According to HSE06 ΔSCF on r²SCAN geometries, an In atom (with a share of the trapped electrons; neighbours O at 2.06, 2.07, 2.18 and 2.18 Å; nearest metal In at 2.72 Å; 2.48 Å from the defect) at interstitial H (charge -1; as a hydroxyl; nearest metals Ga at 2.3 Å, In at 2.5 Å, In at 2.5 Å, In at 2.8 Å and Ga at 2.9 Å) in amorphous InGaZnO_x (In/Ga/Zn molar ratio 3/1/1) (remark: not checked against measurements; a learned potential made the glass; it may ionize in a larger cell; metals trap two of the electrons, and in HSE06 such forms are almost never as stable as charge +1; includes a lasting rearrangement of the glass; without the cell's charged background, about 0.2 eV higher per unit of positive charge) has an In 3d chemical shift in binding energy, referenced to the average of all In sites in the defect-free film of -0.69 eV.

According to r²SCAN ΔSCF, an In atom (neighbours O at 2.13, 2.17, 2.21, 2.22, 2.23 and 2.25 Å; nearest metal Zn at 3.07 Å; 2.38 Å from the defect) at interstitial H (charge +1; as a hydroxyl; nearest metals In at 2.4 Å, In at 2.6 Å, In at 2.7 Å, Zn at 2.7 Å and In at 3.1 Å) in amorphous In-Ga-Zn oxide (In:Ga:Zn = 4:1:1) (remark: not checked against measurements; a learned potential made the glass; without the cell's charged background, about 0.2 eV higher per unit of positive charge) has an In 3d chemical shift in binding energy, referenced to the average of all In sites in the defect-free film of 0.31 eV.

According to LAK ΔSCF on r²SCAN geometries, an In atom (neighbours O at 2.05, 2.08, 2.14, 2.14 and 2.21 Å; nearest metal Ga at 2.93 Å) in InGaZnO$_4$ in the amorphous phase (defect-free, quenched sample 4) (remark: not checked against measurements; a learned potential made the glass) has an In 3d chemical shift in binding energy, referenced to the average of all In sites in the defect-free film of -0.39 eV.

According to r²SCAN ΔSCF, an In atom (with a share of the trapped electrons; neighbours O at 2.18, 2.23, 2.27, 2.29 and 2.42 Å; nearest metal Ga at 2.64 Å; 2.75 Å from the defect) at interstitial H (charge -1; as a hydroxyl; nearest metals Zn at 2.3 Å, Ga at 2.4 Å, Ga at 2.4 Å, In at 2.8 Å and In at 2.9 Å) in amorphous InGaZnO_x (In/Ga/Zn molar ratio 2/2/1) (remark: not checked against measurements; a learned potential made the glass; it may ionize in a larger cell; metals trap two of the electrons, and in HSE06 such forms are almost never as stable as charge +1; without the cell's charged background, about 0.2 eV higher per unit of positive charge) has an In 3d chemical shift in binding energy, referenced to the average of all In sites in the defect-free film of -0.43 eV.

At the r²SCAN ΔSCF level, an In atom (with a share of the trapped electrons; neighbours O at 2.17, 2.21 and 2.27 Å; nearest metal In at 2.89 Å; 3.73 Å from the defect) at interstitial H (charge -1; as a hydroxyl; nearest metals Zn at 2.4 Å, Zn at 2.4 Å, Ga at 2.5 Å, Zn at 2.6 Å and Ga at 2.8 Å) in amorphous InGaZnO_x (In/Ga/Zn molar ratio 4/2/3) (remark: not checked against measurements; a learned potential made the glass; it may ionize in a larger cell; metals trap two of the electrons, and in HSE06 such forms are almost never as stable as charge +1; without the cell's charged background, about 0.2 eV higher per unit of positive charge) shows an In 3d chemical shift in binding energy, referenced to the average of all In sites in the defect-free film of -0.29 eV.

According to HSE06 ΔSCF on r²SCAN geometries, an In atom (neighbours O at 2.16, 2.24, 2.24, 2.24, 2.26 and 2.40 Å; H at 1.86 Å; nearest metal In at 3.06 Å; 1.86 Å from the defect) at interstitial H (charge -1; as H on metal; nearest metals In at 1.9 Å, In at 1.9 Å, Zn at 2.7 Å, In at 3.2 Å and In at 3.3 Å) in amorphous InGaZnO_x (In/Ga/Zn molar ratio 3/2/1) (remark: not checked against measurements; a learned potential made the glass; usually not the lowest form at this charge; without the cell's charged background, about 0.2 eV higher per unit of positive charge) has an In 3d chemical shift in binding energy, referenced to the average of all In sites in the defect-free film of -0.38 eV.

At the r²SCAN ΔSCF level, an In atom (neighbours O at 2.12, 2.13, 2.13, 2.19, 2.25 and 2.28 Å; nearest metal In at 3.19 Å) in a-InGaO (In:Ga = 3:1) (defect-free, quenched sample 3) (remark: not checked against measurements; a learned potential made the glass) shows an In 3d chemical shift in binding energy, referenced to the average of all In sites in the defect-free film of -0.32 eV.

At the HSE06 ΔSCF on r²SCAN geometries level, an In atom (with a share of the trapped electrons; neighbours O at 2.18, 2.22, 2.28 and 2.28 Å; nearest metal Zn at 2.94 Å; 2.71 Å from the defect) at interstitial H (charge -1; as a hydroxyl; nearest metals Zn at 2.4 Å, Zn at 2.4 Å, Zn at 2.6 Å, Zn at 2.7 Å and In at 2.7 Å) in amorphous In-Ga-Zn oxide (In:Ga:Zn = 1:3:6) (remark: not checked against measurements; a learned potential made the glass; it may ionize in a larger cell; metals trap two of the electrons, and in HSE06 such forms are almost never as stable as charge +1; without the cell's charged background, about 0.2 eV higher per unit of positive charge) shows an In 3d chemical shift in binding energy, referenced to the average of all In sites in the defect-free film of -0.96 eV.

At the HSE06 ΔSCF level, an In atom (bonded to 5 O at 2.09 to 2.19 Å; 2.6 Å from the defect's centre; 2.4 Å into the amorphous In2O3 from the interface) at an O vacancy with added 2 H (charge +4; 2.1 Å into the amorphous In2O3 from the interface) in a stack of all-amorphous HfO$_2$-on-In$_2$O$_3$ stack (remark: atoms' shifts narrowly missed their lab check; one small model of the interface; the passivant doesn't stay bonded at the defect) shows an In 3d core-electron binding energy shift (ΔCEBE), zeroed at the interior average of the amorphous In$_2$O$_3$ film without the defect of 0.31 eV.

At the LAK ΔSCF on r²SCAN geometries level, an In atom (neighbours O at 2.04, 2.06, 2.16 and 2.27 Å; H at 1.80 Å; nearest metal Zn at 2.78 Å; 1.8 Å from the defect) at interstitial H (charge -1; as H on metal; nearest metals In at 1.8 Å, Zn at 1.8 Å, In at 3.0 Å, Zn at 3.1 Å and Zn at 3.2 Å) in amorphous InGaZnO_x (In/Ga/Zn molar ratio 2/1/2) (remark: not checked against measurements; a learned potential made the glass; usually not the lowest form at this charge; without the cell's charged background, about 0.2 eV higher per unit of positive charge) shows an In 3d chemical shift in binding energy, referenced to the average of all In sites in the defect-free film of -0.47 eV.

At the PBEsol ΔSCF on r²SCAN geometries level, the ($\mathrm{Vac_{P}}$–$\mathrm{H_{i}}$) defect complex in zincblende indium(III) phosphide (space group F$\bar{4}$3m, No. 216) (charge 0, atom: In with 3 P at 2.59 to 2.72 Å and 1 In at 3.07 Å, 2.2 Å from the defect) (remark: such values missed their lab check, which had only other elements; one k-point can split like atoms by about 0.3 eV) shows an In 3d core-level shift relative to the perfect crystal of -0.19 eV.

At the HSE06 ΔSCF on r²SCAN geometries level, an In atom (with a share of the trapped electrons; neighbours O at 2.10, 2.12 and 2.15 Å; nearest metal Zn at 2.91 Å; 3.0 Å from the defect) at interstitial H (charge -1; as a hydroxyl; nearest metals In at 2.5 Å, In at 2.6 Å, Zn at 2.6 Å, Zn at 2.7 Å and In at 2.9 Å) in amorphous In-Ga-Zn oxide (In:Ga:Zn = 5:1:6) (remark: not checked against measurements; a learned potential made the glass; it may ionize in a larger cell; metals trap two of the electrons, and in HSE06 such forms are almost never as stable as charge +1; includes a lasting rearrangement of the glass; without the cell's charged background, about 0.2 eV higher per unit of positive charge) shows an In 3d chemical shift in binding energy, referenced to the average of all In sites in the defect-free film of -0.37 eV.

At the PBEsol ΔSCF on HSE06 geometries level, an In atom (bonded to 1 H at 1.72 Å, 1 O at 2.16 Å and 2 P at 2.55 to 2.56 Å; 0.5 Å into the InP from the interface) in a stack of HfO2 on In-terminated InP(001) (remark: atoms' shifts narrowly missed their lab check; one small model of the interface) shows an In 3d chemical shift from the average binding energy in the bulk-like region of the InP of 0.12 eV, an initial-state In 3d binding-energy shift with respect to the average line position in the InP interior of -0.16 eV and a final-state contribution to the In 3d core-level shift relative to the mean line inside the InP of 0.28 eV.

According to HSE06 ΔSCF on r²SCAN geometries, an In atom (neighbours O at 2.07, 2.14, 2.16, 2.17 and 2.22 Å; nearest metal Zn at 2.86 Å; 2.66 Å from the defect) at interstitial H (charge +1; as a hydroxyl; nearest metals Zn at 2.4 Å, Zn at 2.6 Å, Zn at 2.6 Å, In at 2.7 Å and In at 2.8 Å) in a-InZnO (In:Zn = 1:2) (remark: not checked against measurements; a learned potential made the glass; without the cell's charged background, about 0.2 eV higher per unit of positive charge) has an In 3d chemical shift in binding energy, referenced to the average of all In sites in the defect-free film of 0.48 eV.

At the r²SCAN ΔSCF level, the ($\mathrm{H_{i}}$–$\mathrm{O_{i}}$) defect complex in bixbyite indium(III) oxide (space group Ia$\bar{3}$, No. 206) (charge -1, atom: In with 6 O at 2.03 to 2.22 Å, 4.2 Å from the defect) (remark: such values missed their lab check, which had only other elements) shows an In 3d binding energy shift with respect to the corresponding site in the pristine bulk of -0.51 eV, an In 3d core-level shift with respect to the site-averaged pristine bulk value of -0.55 eV, an initial-state In 3d binding-energy shift with respect to the corresponding site in the pristine crystal of -0.52 eV and a final-state relaxation contribution to the In 3d BE shift from the perfect-lattice value at the same site of 0.01 eV.

According to HSE06 ΔSCF on r²SCAN geometries, an In atom (with a share of the trapped electrons; neighbours O at 2.15, 2.17, 2.28 and 2.40 Å; nearest metal In at 2.83 Å; 1.9 Å from the defect) at an O vacancy (charge 0; the missing O was bonded to 3 In; nearest metals In at 1.8 Å, In at 1.9 Å, In at 2.7 Å, Zn at 3.0 Å and Zn at 3.3 Å) in amorphous In-Zn oxide (In:Zn = 1:1) (remark: not checked against measurements; a learned potential made the glass) has an In 3d chemical shift in binding energy, referenced to the average of all In sites in the defect-free film of 0.19 eV.

According to HSE06 ΔSCF on r²SCAN geometries, an In atom (with a share of the trapped electrons; neighbours O at 2.14, 2.15, 2.29 and 2.31 Å; nearest metal In at 2.80 Å; 5.02 Å from the defect) at interstitial H (charge -1; as a hydroxyl; nearest metals Ga at 2.4 Å, In at 2.6 Å, Zn at 2.9 Å, Ga at 3.1 Å and Ga at 3.3 Å) in amorphous In-Ga-Zn oxide (In:Ga:Zn = 1:1:2) (remark: not checked against measurements; a learned potential made the glass; metals trap two of the electrons, and in HSE06 such forms are almost never as stable as charge +1; includes a lasting rearrangement of the glass; without the cell's charged background, about 0.2 eV higher per unit of positive charge) has an In 3d chemical shift in binding energy, referenced to the average of all In sites in the defect-free film of -0.35 eV.

According to r²SCAN ΔSCF, an In atom (neighbours O at 2.10, 2.11, 2.20 and 2.22 Å; H at 1.80 Å; nearest metal In at 3.28 Å; 1.8 Å from the defect) at an O vacancy holding one H (charge +1; as H on metal; the missing O was bonded to 3 In and 1 Zn; nearest metals In at 1.9 Å, In at 2.5 Å, Zn at 2.6 Å, In at 2.7 Å and In at 3.3 Å) in amorphous InGaZnO_x (In/Ga/Zn molar ratio 2/1/1) (remark: not checked against measurements; a learned potential made the glass; includes a lasting rearrangement of the glass; without the cell's charged background, about 0.2 eV higher per unit of positive charge) has an In 3d chemical shift in binding energy, referenced to the average of all In sites in the defect-free film of -0.11 eV.

At the r²SCAN ΔSCF level, an In atom (with a share of the trapped electrons; neighbours O at 2.12, 2.27, 2.29, 2.34 and 2.36 Å; nearest metal Zn at 2.84 Å; 2.01 Å from the defect) at an O vacancy (charge 0; the missing O was bonded to 3 In; nearest metals In at 2.0 Å, Zn at 2.2 Å, In at 2.4 Å, In at 2.5 Å and In at 2.9 Å) in amorphous InGaZnO_x (In/Ga/Zn molar ratio 5/1/3) (remark: not checked against measurements; a learned potential made the glass; the structure isn't a minimum in HSE06; it may ionize in a larger cell) shows an In 3d chemical shift in binding energy, referenced to the average of all In sites in the defect-free film of -0.69 eV.

According to HSE06 ΔSCF, an In atom (bonded to 6 O at 2.09 to 2.42 Å; 6.1 Å into the amorphous InGaZnO4 from the interface) in a stack of a-SiO$_2$ on a-InGaZnO$_4$ (model 2) (remark: atoms' shifts narrowly missed their lab check; one small model of the interface) has an E$_B$ − ⟨E$_B$⟩ for In 3d (average taken inside the amorphous InGaZnO$_4$) of 0.44 eV.

At the LAK ΔSCF on r²SCAN geometries level, an In atom (neighbours O at 2.08, 2.11, 2.14, 2.14 and 2.20 Å; nearest metal In at 3.15 Å; 2.43 Å from the defect) at an O vacancy (charge +2; the missing O was bonded to 4 In; nearest metals In at 2.3 Å, In at 2.4 Å, In at 2.4 Å, In at 2.8 Å and In at 3.4 Å) in amorphous InGaZnO_x (In/Ga/Zn molar ratio 10/1/1) (remark: not checked against measurements; a learned potential made the glass; without the cell's charged background, about 0.2 eV higher per unit of positive charge) shows an In 3d chemical shift in binding energy, referenced to the average of all In sites in the defect-free film of 0.33 eV.

According to r²SCAN ΔSCF, the nearest metal to an H on metal at an O vacancy holding one H (charge +1) in a-InGaO (In:Ga = 1:1) (remark: not checked against measurements; a learned potential made the glass; without the cell's charged background, about 0.2 eV higher per unit of positive charge; some sites include a lasting rearrangement of the glass) has a lowest shift in In 3d core-electron binding energy (ΔCEBE) among 4 indium sites, measured from the indium mean in the defect-free film of -0.15 eV and a maximum ΔE$_B$(In 3d) over 4 In-occupied sites, referenced to the mean for In in the defect-free film of 0.31 eV.

According to r²SCAN ΔSCF on HSE06 geometries, an In atom (bonded to 4 O at 2.03 to 2.17 Å; 4.4 Å into the amorphous In3GaZn2O8 from the interface) in a stack of all-amorphous Al$_2$O$_3$-on-In$_3$GaZn$_2$O$_8$ stack (remark: atoms' shifts narrowly missed their lab check; one small model of the interface) has an E$_B$ − ⟨E$_B$⟩ for In 3d (average taken inside the amorphous In$_3$GaZn$_2$O$_8$) of 0.59 eV.

According to r²SCAN ΔSCF, an In atom (neighbours O at 2.09, 2.13, 2.19, 2.20 and 2.28 Å; H at 2.00 Å; nearest metal Zn at 2.82 Å; 2.0 Å from the defect) at interstitial H (charge -1; as H on metal; nearest metals In at 2.0 Å, In at 2.1 Å, Zn at 2.4 Å, Zn at 2.6 Å and Zn at 2.7 Å) in a-InZnO (In:Zn = 1:3) (remark: not checked against measurements; a learned potential made the glass; usually not the lowest form at this charge; without the cell's charged background, about 0.2 eV higher per unit of positive charge) has an In 3d chemical shift in binding energy, referenced to the average of all In sites in the defect-free film of -0.37 eV.